1. HfO(C2O4) (space group I-4m2): r²SCAN+rVV10 magnetic moment 0.00 μB per atom
2. MnAl3Ge (space group Cmcm): DFT (r2SCAN) mean atomic volume 15.9 Å3/atom
3. cubic BiBaCs (space group F-43m), (211) surface plane: r²SCAN+rVV10 (remark: perhaps lowered by a distortion) surface energy 0.38 J/m2
4. rhombohedral Co3Mg3Sc2 (space group R-3m): DFT (r2SCAN) (remark: the magnetic order is undecided) magnetic moment 0.47 μB per atom
5. monoclinic TiNi2BaO6 (space group Cm): r²SCAN+U mean atomic volume 11.6 Å3/atom
6. rhombohedral Cr2AlFeO6 (space group R3): r²SCAN+U magnetic moment 0.00 μB per atom
7. rhombohedral CrIn3Mg2S8 (space group R-3m): DFT (r2SCAN) modulus of rigidity (G) 30 GPa, Young's modulus of elasticity 79 GPa
8. rhombohedral MoLiO2 (space group R-3m): r²SCAN+U modulus of rigidity (G) 37 GPa, Young's modulus of elasticity 98 GPa